Simulation summary

DFT-r2SCAN predicts that Ir$_{11}$PdSc$_{3}$La$_{6}$Sb$_{9}$ (space group C222) has a lattice constant a of 6.180 Å, a unit-cell parameter b of 18.73 Å and a c-axis length of 11.24 Å.
DFT-r2SCAN predicts that a Zn substitutional on Co (Zn$_{Co}$) (next to 11 Co and 1 Ga) in GaCo$_{8}$ (space group I4/mmm) (with 12.5% zinc) has an electronic DOS in a window of about ±0.4 eV centered on the Fermi energy of 0.753 states/eV per atom, a DOS spin polarization near E$_{F}$ of -61.90 %, a total magnetization of the cell of 11.56 μ_B and a maximum spin magnetic moment on a single atom of 1.753 μ_B.
GLLB-SC predicts that a sheet of HfSHBr (space group R3m) (1 layer) has a directional harmonic mean hole mass ⟨1/m$_{h}$*⟩⁻¹ of 0.610 mₑ.
DFT-r2SCAN gives a neutral vacancy on the Ti sublattice (v$_{Ti}$) in VTi$_{2}$Si$_{6}$ (space group C222) (36 atoms/cell) an average outward movement of the atoms coordinating the defect site of -0.032 Å and a maximum displacement of a host atom from its unrelaxed position of 0.114 Å.
DFT-PBEsol gives Tb$_{3}$TlRb$_{2}$S$_{6}$ (space group C2/m) a mean Rb–neighbor distance (6 nearest neighbors) of 3.256 Å and a mean Tl–neighbor distance (6 nearest neighbors) of 3.234 Å.
DFT-HSE06 predicts that Rb substituting for K in rhombohedral KNbO3 (space group R3m) (1 in 7) (remark: doubtful: it includes the strain energy of another functional's geometry) has a substitution energy E$_{sub}$ of 0.49 eV.
DFT-PBEsol predicts that the (110) face of ordered YSc$_{0.5}$In$_{0.5}$N$_{2}$ (space group Pmm2) (8.4-Å-thick slab) has a conduction band minimum below the vacuum level of 3.20 eV.
PBEsol+D3(BJ) gives the (11-20) face of ordered Ga$_{0.5}$Al$_{1.5}$NP (space group P3m1) (8.7-Å-thick slab) a conduction band minimum below the vacuum level of 4.01 eV.
mBEEF gives Bi substituting for Se (site 2 of 2) in CdZnSeTe (space group I212121) (1 in 8) a calculated largest E$_{g}$ near the Fermi energy of 0.412 eV and a calculated energy of the lowest unoccupied state relative to the highest occupied state of 0.000 eV.
SCAN+rVV10 gives the (110) face of CuPdHf$_{2}$ (space group P4/mmm) (9.2-Å-thick slab) an electronic DOS in a window of about ±0.2 eV centered on the Fermi energy of 0.989 states/eV per atom.
HISS+SOC gives the (10-10) surface of ThNiAl (space group P-62m) (6.0 Å film) a WF of 3.00 eV.
DFT-PBEsol gives the (100) face of AlFe$_{5}$Mn$_{2}$ (space group I4/mmm) (3.9-Å-thick slab) (remark: doubtful) a net magnetic moment μ of 1.17 Bohr magnetons per atom.
DFT (LDA) gives the (11-20) face of ordered MnCoSi$_{0.5}$Ge$_{0.5}$ (space group P-6m2) (6.0-Å-thick slab) a net magnetic moment μ of 1.03 Bohr magnetons per atom.
r2SCAN+SOC gives InPd$_{2}$Sb (space group P2$_{1}$/c) an electronic DOS in a window of about ±0.4 eV centered on the Fermi energy of 0.287 states/eV per atom.
r2SCAN+SOC predicts that a neutral Os self-interstitial (Os$_{i}$) in Os$_{2}$YSi$_{2}$ (space group I4/mmm) (25-atom cell, chemical potentials of the pure elements) (remark: doubtful: it includes the strain energy of another functional's geometry) has a formation enthalpy of 4.14 eV.
DFT-PBEsol gives the (11-20) surface of BaSrPBr (space group R3m) (6.8 Å film) an E$_{surf}$ of 0.69 J m-2.
r2SCAN+D3(BJ) gives an ultrathin sheet of Al$_{2}$S$_{2}$Se (space group C2/m) (1 ML) (remark: doubtful) a conduction band minimum below the vacuum level of 3.15 eV.
r2SCAN+D3(BJ) predicts that Ta$_{2}$SnPtSe$_{8}$ (space group P3m1) has a lattice constant a of 3.635 Å and a c-axis length of 24.31 Å.
DFT-r2SCAN gives Pb substituting for In in Zr2Pd2Ag2InAl (space group P-4m2) (1 in 4) a lattice constant a of 4.617 Å, a c-axis length of 6.738 Å, an average distance from the impurity site to the 14 nearest atoms of 3.109 Å and a per-atom volume change ΔV/V$_{0}$ of 0.618 %.
revTPSS gives CaAu5Ga (space group I-4m2) a calculated energy gap of 0.00 eV.
DFT-r2SCAN predicts that a Co substitutional on Ni (Co$_{Ni}$) (next to 6 Ir, 2 Ni and 4 Zr) in Ni$_{3}$Ir$_{3}$Zr$_{2}$ (space group Pmmm) (1 out of 12) has an electronic DOS in a window of about ±0.4 eV centered on the Fermi energy of 0.757 states/eV per atom.
LDA+SOC predicts that the (11-20) face of Ag$_{2}$CaS$_{2}$ (space group P-3m1) (6.2-Å-thick slab) has an E$_{surf}$ of 0.82 J m-2.
DFT-PBEsol predicts that a neutral vacancy on the Te sublattice (V$_{Te}$) (5-fold site) in PuTe$_{2}$ (space group P4/nmm) (24 atoms/cell) has an electronic DOS in a window of about ±0.4 eV centered on the Fermi energy of 2.325 states/eV per atom, a DOS spin polarization near E$_{F}$ of 94.21 %, a total magnetization of the cell of 42.37 μ_B and a maximum spin magnetic moment on a single atom of 5.098 μ_B.
DFT-r2SCAN gives a neutral vacancy on the C sublattice (V$_{C}$) (site 1 of 2) in Hf$_{5}$C$_{3}$Sn$_{2}$ (space group P-1) (30 atoms/cell) an electronic DOS in a window of about ±0.4 eV centered on the Fermi energy of 0.338 states/eV per atom.
mBEEF predicts that a Nb substitutional on Ti (Nb$_{Ti}$) (site 2 of 3) in Ni$_{6}$Ti$_{5}$Mg (space group C2/m) (1 out of 10) (remark: doubtful: it includes the strain energy of another functional's geometry) has a substitution energy E$_{sub}$ of 0.70 eV.
DFT-r2SCAN predicts that a Pb substitutional on Al (Pb$_{Al}$) in AlB$_{4}$N$_{5}$ (space group I-4) (1 out of 4) has a total magnetization of the cell of 1 μ_B and a maximum spin magnetic moment on a single atom of 0.178 μ_B.
HSE12s gives SnCu$_{3}$ (space group P6$_{3}$/mmc) an electronic DOS in a window of about ±0.4 eV centered on the Fermi energy of 0.210 states/eV per atom.
DFT-HSE06 predicts that a Ti substitutional on Ta (Ti$_{Ta}$) in VTa$_{2}$O$_{6}$ (space group P4$_{2}$/mnm) (1 out of 8) (remark: not the ground state) has a calculated energy of the lowest unoccupied state relative to the highest occupied state of 0.000 eV, a total magnetization of the cell of 11 μ_B and a maximum spin magnetic moment on a single atom of 2.224 μ_B.
r2SCAN+SOC gives the (11-20) face of LuNaSe$_{2}$ (space group R-3m) (10.0-Å-thick slab) an ionization potential (IP) of 4.91 eV.
r2SCAN+D3(BJ) predicts that a Br substitutional on Si (Br$_{Si}$) in Ca$_{3}$SiO (space group Imma) (1 out of 6) (remark: doubtful: it includes the strain energy of another functional's geometry) has a substitution energy E$_{sub}$ of 1.02 eV.
r2SCAN+SOC gives a neutral H interstitial (H$_{i}$) in Hf$_{6}$N$_{5}$ (space group C2/m) (33-atom host supercell, N-rich regime) (remark: doubtful: it includes the strain energy of another functional's geometry) a formation enthalpy of -0.18 eV.
r2SCAN+rVV10 gives a Fe substitutional on Cu (Fe$_{Cu}$) in Cu$_{2}$Au$_{3}$ (space group I4/mmm) (1 out of 10) (remark: doubtful: it includes the strain energy of another functional's geometry) a substitution energy E$_{sub}$ of 0.57 eV.